DFT results

Formula; Case; Method; Remark; Result
dehydrated amorphous SiO2 with strained, exposed Si sites and 1.4 free OH/nm²; "N atom (in C6H18MoN3; bonded to 2 C and Mo; one of 3 alike) of reacted Mo(NMe2)4 (split into C6H18MoN3 (on O) and C2H6N (on Si)), coverage 0.69 per nm²"; r²SCAN ΔSCF on r²SCAN+rVV10 geometries; "its lab check passed, but had no case like this; one small patch, and a learned potential made the glass; the surface is metastable, as it has a lower form; other products may be lower"; N 1s BE (vs. E_vac of the adsorbate-free surface, one-point calibration to experiment) 403.26 eV
β-Si3N4(0001) with 6.0 NH2 and 6.0 NH per nm²; "surface N atom (bonded to Si, and to W of the adsorbate; accepting an H bond from N; level with the adsorbate-free surface's top heavy atom) beside the adsorbed product of the step N-H* + WCl5 → N-WCl4* + HCl, coverage 0.67 per nm²"; r²SCAN ΔSCF on r²SCAN+rVV10 geometries; "its lab check passed, but had no case like this; the product may have lower forms"; "N 1s BE (vs. E_vac of the adsorbate-free surface, one-point calibration to experiment) 400.93 eV; N 1s core-level shift with respect to the substrate line 0.51 eV; initial-state part of BE(N 1s) − BE(substrate N 1s) 0.91 eV; final-state (screening) contribution to the N 1s binding energy shift from the substrate line -0.40 eV"